Calculated properties

scandium nickel phosphide ScNi5P2 (Immm) by r²SCAN => EFG V_zz (Sc) 1.25 ×10²¹ V/m², EFG asymmetry (Sc) 0.81, abs(C_Q) for Sc 6.66 MHz, highest NQR transition frequency for Sc 1.33 MHz, EFG V_zz (P) 2.25 ×10²¹ V/m², EFG asymmetry (P) 0.23